{"formula": "Ga2 Pd1", "sg": "Fm-3m", "xc": "r2SCAN", "volume [Å³/atom]": 17.3}
{"formula": "Nb6IrSn", "sg": "Pm-3", "xc": "PBEsol+DMFT", "largest lasting moment of a d shell in the paramagnet [μB]": 0.112, "largest instantaneous moment of a d shell [μB]": 1.738, "mass enhancement of the quasiparticles": 1.102}
{"formula": "Au1 La1 Zn1", "sg": "P-6m2", "xc": "r2SCAN", "density of states within about 0.2 eV of the Fermi level [states/eV per atom]": 0.736, "mean Fermi velocity [10⁵ m/s]": 4.471}
{"formula": "Cu5 Ge1", "sg": "R32", "case": "(0001) in-plane biaxial strain of +1.6%", "xc": "LDA", "volume [Å³/atom]": 11.8}
{"formula": "Ag1 Ti1 Zr2", "sg": "P4/mmm", "case": "fixed Zr2TiCu cell", "xc": "PET-MAD-S 1.6 (machine-learned potential)", "remark": "doubtful: it relaxed to a cell whose proportions differ from the given one's by over 8%", "lowest optical phonon at the zone centre (negative if imaginary) [cm⁻¹]": 130.5}
{"formula": "CoPdAgIn", "sg": "Pmmm", "case": "+3% shear strain between [001] and [010]", "xc": "r2SCAN", "calculated band gap [eV]": 0.00}
{"formula": "ordered Al1.5Ga0.5S1.5Se1.5", "sg": "R3", "xc": "r2SCAN", "mean electron effective mass [m_e]": 0.60}
{"formula": "Pt1 Rh1", "sg": "I4_1/amd", "xc": "r²SCAN+D3(BJ)", "volume [Å³/atom]": 14.3}
{"formula": "Cl6 Cs1 Ir1 Rb2", "sg": "I4/m", "xc": "r2SCAN", "formation energy [eV/atom]": -1.64}
{"formula": "CsPbGaCl6", "sg": "P312", "xc": "HSE06", "calculated band gap [eV]": 4.58}
{"formula": "Al1 Ca3 Ga2 Nb1 O14 Si2", "sg": "C2", "xc": "PBEsol", "remark": "without LO-TO splitting", "highest zone-center phonon frequency [cm-1]": 974}
{"formula": "ordered Cd0.5Zn0.5S0.5Se0.5", "sg": "P3m1", "case": "(0001) in-plane biaxial strain of -0.8%", "xc": "LDA", "volume [Å³/atom]": 22.4}